r²SCAN predicts that PdNb2Zr2 in I4/mmm has a principal EFG component Vzz at the Zr site of 1.13 ×10²¹ V/m², a η of the EFG at Zr of 0.00, a Zr NQCC (absolute value) of 4.79 MHz, a highest NQR transition frequency for Zr of 1.44 MHz, a principal EFG component Vzz at the Nb site of 6.60 ×10²¹ V/m² and a η of the EFG at Nb of 0.00. r²SCAN gives Ca3Sr7Ba2 in P2/m a principal EFG component Vzz at the Ba site of 6.24 ×10²¹ V/m², a η of the EFG at Ba of 0.30, a Ba NQCC (absolute value) of 35.6 MHz and a highest NQR transition frequency for Ba of 18.1 MHz. r2SCAN+rVV10 predicts that HfBiSe in C2/m has a principal EFG component Vzz at the Bi site of -55.0 ×10²¹ V/m², a η of the EFG at Bi of 0.18, a Bi NQCC (absolute value) of 561 MHz, a highest NQR transition frequency for Bi of 93.3 MHz, a principal EFG component Vzz at the Hf site of 11.3 ×10²¹ V/m² and a η of the EFG at Hf of 0.09. r²SCAN predicts that Cs3AcTa2O8 in P-3m1 has a principal EFG component Vzz at the Ac site of -9.47 ×10²¹ V/m², a η of the EFG at Ac of 0.00, a principal EFG component Vzz at the Ta site of -4.64 ×10²¹ V/m², a η of the EFG at Ta of 0.00, a Ta NQCC (absolute value) of 356 MHz and a highest NQR transition frequency for Ta of 76.2 MHz. r2SCAN+rVV10 gives C14H14CuIN2O2 in Pc a principal EFG component Vzz at the Cu site of 5.01 ×10²¹ V/m², a η of the EFG at Cu of 0.96, a Cu NQCC (absolute value) of 26.7 MHz, a highest NQR transition frequency for Cu of 15.2 MHz, a principal EFG component Vzz at the I site of -17.8 ×10²¹ V/m² and a η of the EFG at I of 0.67. r²SCAN gives Ru4Mg17Y2 in I-42m a principal EFG component Vzz at the Y site of 3.42 ×10²¹ V/m², a η of the EFG at Y of 0.23, a principal EFG component Vzz at the Ru site of 11.7 ×10²¹ V/m², a η of the EFG at Ru of 0.12, a Ru NQCC (absolute value) of 130 MHz and a highest NQR transition frequency for Ru of 38.9 MHz. r²SCAN predicts that ZrSr7Si6O21 in R-3 has a principal EFG component Vzz at the Zr site of 3.28 ×10²¹ V/m², a η of the EFG at Zr of 0.00, a Zr NQCC (absolute value) of 14.0 MHz, a highest NQR transition frequency for Zr of 4.19 MHz, a principal EFG component Vzz at the Si site of 3.96 ×10²¹ V/m² and a η of the EFG at Si of 0.87. r²SCAN gives InFeLa3S7 in P6_3 a principal EFG component Vzz at the In site of -2.68 ×10²¹ V/m², a η of the EFG at In of 0.15, an In NQCC (absolute value) of 50.1 MHz and a highest NQR transition frequency for In of 8.33 MHz. r2SCAN+rVV10 predicts that C14H17FN2O2S in P2_1 has a principal EFG component Vzz at the S site of -19.8 ×10²¹ V/m², a η of the EFG at S of 0.58, a S NQCC (absolute value) of 33.2 MHz, a highest NQR transition frequency for S of 17.5 MHz, a principal EFG component Vzz at the F site of 28.1 ×10²¹ V/m² and a η of the EFG at F of 0.14. r²SCAN gives Ti3Zr3GeSi2 in P-62m a principal EFG component Vzz at the Si site of 1.80 ×10²¹ V/m² and a η of the EFG at Si of 0.00. r²SCAN gives AuMn2Hf3 in P4/mmm a principal EFG component Vzz at the Mn site of 0.85 ×10²¹ V/m², a η of the EFG at Mn of 0.00, a Mn NQCC (absolute value) of 6.80 MHz and a highest NQR transition frequency for Mn of 2.04 MHz. r²SCAN predicts that Ta3HfC4 in Pm-3m has a principal EFG component Vzz at the Hf site of 0.00 ×10²¹ V/m², a principal EFG component Vzz at the Ta site of 5.03 ×10²¹ V/m², a η of the EFG at Ta of 0.00, a Ta NQCC (absolute value) of 385 MHz and a highest NQR transition frequency for Ta of 82.6 MHz. r2SCAN+U predicts that CrSeO3F in P-1 has a principal EFG component Vzz at the F site of 14.2 ×10²¹ V/m² and a η of the EFG at F of 0.09. r²SCAN gives Na2Sb4O7 in C2/c a principal EFG component Vzz at the Na site of 1.97 ×10²¹ V/m², a η of the EFG at Na of 0.24, a Na NQCC (absolute value) of 4.96 MHz and a highest NQR transition frequency for Na of 2.50 MHz. r²SCAN gives URa2Na2O2S4 in P-1 a principal EFG component Vzz at the U site of 21.6 ×10²¹ V/m², a η of the EFG at U of 0.08, a principal EFG component Vzz at the O site of 1.15 ×10²¹ V/m², a η of the EFG at O of 0.51, an O NQCC (absolute value) of 0.711 MHz and a highest NQR transition frequency for O of 0.204 MHz. r2SCAN+rVV10 gives Rb6OI2Cl2 in C2/m a principal EFG component Vzz at the O site of 0.63 ×10²¹ V/m², a η of the EFG at O of 0.64, an O NQCC (absolute value) of 0.389 MHz, a highest NQR transition frequency for O of 0.109 MHz, a principal EFG component Vzz at the I site of -4.41 ×10²¹ V/m² and a η of the EFG at I of 0.26.